Cu2Te (001) (C2/m) by RPBE → adsorption energy of atomic oxygen at the GGA-RPBE level 2.619 eV, ΔE_OOH* (RPBE) 4.57 eV, DFT-RPBE adsorption energy of atomic oxygen minus that of OOH -1.95 eV
ZrAu3 (100) (Pmmn), slab: large by RPBE → adsorption energy of atomic oxygen at the GGA-RPBE level -0.69 eV
hexagonal WC (P-6m2), (10-10) surface by RPBE → adsorption energy of atomic oxygen at the GGA-RPBE level -1.35 eV, adsorption energy of atomic carbon at the GGA-RPBE level 0.27 eV, RPBE adsorption energy difference E_ads(C) − E_ads(O) 1.619 eV
orthorhombic YNiO3 perovskite (121) by RPBE → adsorption energy of atomic oxygen at the GGA-RPBE level 2.36 eV, adsorption energy of atomic chlorine at the GGA-RPBE level 0.15 eV, RPBE adsorption energy difference E_ads(O) − E_ads(Cl) 2.21 eV
Mn5Co6Al (Cmmm), (010) surface by RPBE → adsorption energy of atomic oxygen at the GGA-RPBE level -0.91 eV, adsorption energy of atomic nitrogen at the GGA-RPBE level -1.10 eV, RPBE adsorption energy difference E_ads(N) − E_ads(O) -0.19 eV
Th2OsGe (P21/m), (10-1) surface by RPBE → adsorption energy of atomic oxygen at the GGA-RPBE level -1.98 eV
A15 Zr3Sn (100) by RPBE → adsorption energy of atomic oxygen at the GGA-RPBE level -3.06 eV, ΔE_CO* (RPBE) -2.49 eV, DFT-RPBE adsorption energy of atomic oxygen minus that of CO -0.57 eV
full-Heusler Co2MnSn (110), slab: large by RPBE → adsorption energy of atomic oxygen at the GGA-RPBE level -0.44 eV
GdCo3B2 (10-10) (P6/mmm), slab: large by RPBE → adsorption energy of atomic oxygen at the GGA-RPBE level -1.612 eV
Sc2TiN3 (C2/m), slab: large by RPBE → adsorption energy of atomic oxygen at the GGA-RPBE level 0.027 eV
YIn2Sn (111) (P4/mmm) by RPBE → adsorption energy of atomic oxygen at the GGA-RPBE level -0.47 eV, ΔE_CO* (RPBE) -0.72 eV, DFT-RPBE adsorption energy of atomic oxygen minus that of CO 0.25 eV
WNi8 (I4/mmm), (110) surface by RPBE → adsorption energy of atomic oxygen at the GGA-RPBE level 0.064 eV
TiW3B4 (Pmm2) by RPBE (remark: −1.27 eV on another face) → adsorption energy of atomic oxygen at the GGA-RPBE level -0.437 eV
TaFePd6 (001) (P4/mmm), slab: large by RPBE → adsorption energy of atomic oxygen at the GGA-RPBE level -0.07 eV, ΔE_CO* (RPBE) -1.09 eV, DFT-RPBE adsorption energy of atomic oxygen minus that of CO 1.017 eV
HfNbC2 (10-14) (R-3m) by RPBE → adsorption energy of atomic oxygen at the GGA-RPBE level 0.24 eV
ZrTi2N3 (103) (Immm), slab: large by RPBE → adsorption energy of atomic oxygen at the GGA-RPBE level -0.778 eV
Pd4Si (Cmmm), slab: large by RPBE (remark: +0.97 eV and +0.44 eV on other faces) → adsorption energy of atomic oxygen at the GGA-RPBE level 1.16 eV
LaMg2Ni9 (0001) (R-3m), slab: large by RPBE → adsorption energy of atomic oxygen at the GGA-RPBE level -0.93 eV, ΔE_OH* (RPBE) -0.83 eV, DFT-RPBE adsorption energy of atomic oxygen minus that of OH -0.10 eV
La3V2N6 (I4/mmm), (103) surface, slab: large by RPBE → adsorption energy of atomic oxygen at the GGA-RPBE level -2.163 eV
YGa6 (P4/nbm), (201) surface by RPBE → adsorption energy of atomic oxygen at the GGA-RPBE level -0.68 eV, ΔE_CO* (RPBE) -0.66 eV, DFT-RPBE adsorption energy of atomic oxygen minus that of CO -0.02 eV
Sc3Fe4Ge4 (Immm), (001) surface by RPBE → adsorption energy of atomic oxygen at the GGA-RPBE level -2.27 eV, adsorption energy of atomic carbon at the GGA-RPBE level 1.48 eV, RPBE adsorption energy difference E_ads(C) − E_ads(O) 3.75 eV
TiNb4C4 (I4/m), (001) surface by RPBE → adsorption energy of atomic oxygen at the GGA-RPBE level -1.832 eV
K2Cu5Te5 (Cmcm), (023) surface by RPBE (remark: relaxed again to a volume 9% larger than its try's) → adsorption energy of atomic oxygen at the GGA-RPBE level 1.488 eV, ΔE_OOH* (RPBE) 3.76 eV, DFT-RPBE adsorption energy of atomic oxygen minus that of OOH -2.27 eV
CaFeSi (001) (P4/nmm) by RPBE → adsorption energy of atomic oxygen at the GGA-RPBE level -1.59 eV